DFT results

Task: estimate the r2SCAN meta-GGA result for TiZn₂Ag₄GeTe₈ (No. 5).
Answer: E_f -0.32 eV atom⁻¹

Task: estimate the r2SCAN+D3(BJ) result for carbon dioxide phase I (at 3 GPa).
Answer: hole conductivity effective mass (directional harmonic mean) 3.440 m_e

Task: estimate the r2SCAN meta-GGA result for InTlPd₄Hf₄Sb₂ (No. 82).
Answer: computed electronic band gap 0.44 eV

Task: estimate the r2SCAN meta-GGA result for TaTi3C2Ge2 (Pmm2) (-1.6% uniaxial strain along [001]).
Answer: volume per atom 14.2 Å3/atom

Q: What does r2SCAN+rVV10 give for monoclinic benzene (C₆H₆) (No. 14) (at 3 GPa)?
A: The electron effective mass m* is 1.10 m_e.

Q: What does HSE06+D3(BJ) give for Mo₂TiSe₆ (No. 156)?
A: The computed electronic band gap is 0.00 eV.

Task: estimate the PBEsol+DMFT result for Co₂Pd₃Ru (No. 156).
Answer: largest screened d-shell local moment in the paramagnetic phase 1.591 Bohr magnetons, max. instantaneous d moment 1.915 Bohr magnetons and quasiparticle mass enhancement 2.987

Q: What does PET-OMat-S (machine-learned potential) give for InNi₄Au (No. 65)?
A: The E_f is -0.01 eV atom⁻¹.

Task: estimate the HSE03 result for Sc₅AsSe₄ (No. 71).
Answer: computed electronic band gap 0.00 eV

Q: What does HSE12 give for SnIn₇Pt₄Rh₂ (No. 6)?
A: The DOS near EF (about ±0.4 eV) is 0.367 states/eV per atom.

Q: What does r2SCAN meta-GGA give for InAu₂Y₂ (No. 127)?
A: The volume per atom is 23.4 Å3/atom.

Task: estimate the HSE06 hybrid DFT result for scheelite strontium tungstate.
Answer: computed lowest direct bandgap 6.087 eV

Q: What does r2SCAN+rVV10 give for SnZrSe₂Te₂ (No. 164) ((0001) in-plane biaxial strain of -1.5%)?
A: The DOS near EF (about ±0.2 eV) is 0.270 states/eV per atom.

Q: What does PET-OMat-S (machine-learned potential) give for Ti₂W₃Si₂C₇ (No. 160) (under uniaxial strain of -2% in the [0001] direction)?
A: The strain energy is 4.040 meV/atom and the σ (uniaxial, tension positive) is -5.008 GPa.

Q: What does r2SCAN+D3(BJ) give for C₉H₅N (No. 2) (remark: doubtful)?
A: The electron effective mass m* is 2.09 m_e.

Q: What does r2SCAN meta-GGA give for Ta₂CuSb₃ (No. 115)?
A: The computed electronic band gap is 0.00 eV.

Q: What does PET-OMAD-S (machine-learned potential) give for CdCN₂ (cadmium cyanamide) (No. 122)?
A: The E_f is 0.08 eV atom⁻¹.

Q: What does DFT (PBEsol) give for BiGd₄SbN₄ (No. 123)?
A: The E_f is -0.93 eV atom⁻¹.

Task: estimate the HSE06 hybrid DFT result for Mn6GaGe (P4/mmm).
Answer: DOS near EF (about ±0.2 eV) 0.348 states/eV per atom, spin polarisation in the vicinity of the Fermi level 19.93 % and largest local spin magnetic moment μ_spin 4.533 Bohr magnetons

Q: What does r2SCAN+rVV10 give for AlGa₄Ir (No. 140)?
A: The E_f is -0.34 eV atom⁻¹.

Task: estimate the r2SCAN+rVV10 result for hexagonal strontium nickelate.
Answer: hole conductivity effective mass (directional harmonic mean) 3.579 m_e

Task: estimate the SevenNet-l3i5 (machine-learned potential) result for AgSc4AlSe8 (P-42m) (+1.2% uniaxial strain along [100]).
Answer: strain energy 0.215 meV/atom and σ (uniaxial, tension positive) 0.196 GPa

Task: estimate the GAM result for Ir₃Pd₃PtFe (No. 25).
Answer: net magnetization 0.56 μB/atom

Task: estimate the SevenNet-l3i5 (machine-learned potential) result for AlZnSr₆ (No. 65).
Answer: E_f -0.06 eV atom⁻¹

Task: estimate the rVV10 result for Nb2Re2S7Te (Pm) (remark: doubtful: two programs disagree under rVV10).
Answer: electron effective mass m* 1.58 m_e

Task: estimate the PET-OMat-S (machine-learned potential) result for Cd2HgSnTe4 (P1).
Answer: volume per atom 35.4 Å3/atom

Q: What does r2SCAN meta-GGA give for Ir₂Si₃ (No. 116)?
A: The volume per atom is 14.4 Å3/atom.

Task: estimate the HSE06 hybrid DFT result for kotulskite (palladium monotelluride) (+2.25% [1-100]/[0001] shear strain).
Answer: DOS near EF (about ±0.2 eV) 0.443 states/eV per atom, mean carrier speed at the Fermi energy 5.561 10⁵ m/s, strain energy 0.469 meV/atom and shear stress component 0.280 GPa

Q: What does HSE06 hybrid DFT give for GaBN₂ (No. 160)?
A: The length of lattice vector a is 2.882 Å, the c-axis lattice parameter is 14.24 Å, the crystallographic density Dx is 5.276 g/cc and the average nearest-neighbor distance ⟨dNN⟩ is 1.646 Å.

Task: estimate the r2SCAN meta-GGA result for Ti₂LaBaO₆ (No. 123) (at 5 GPa).
Answer: (V − V0)/V0 -2.488 %

Q: What does HSE06 hybrid DFT give for Te₂SeSO₈ (No. 8) (under uniaxial strain of -2.4% in the [100] direction)?
A: The length of lattice vector a is 12.83 Å, the lattice parameter b is 6.643 Å, the c-axis lattice parameter is 4.518 Å, the crystallographic density Dx is 4.478 g/cc, the average nearest-neighbor distance ⟨dNN⟩ is 1.703 Å and the shortest O–X distance (X in the first shell) is 1.503 Å.

Task: estimate the DFT (PBEsol) result for Fe₅Ge₂ (No. 72) ((001) in-plane biaxial strain of +2%).
Answer: DOS near EF (about ±0.4 eV) 0.871 states/eV per atom, spin polarisation in the vicinity of the Fermi level -24.08 %, largest local spin magnetic moment μ_spin 2.362 Bohr magnetons, strain energy 6.007 meV/atom and average in-plane stress (tensile positive) 3.937 GPa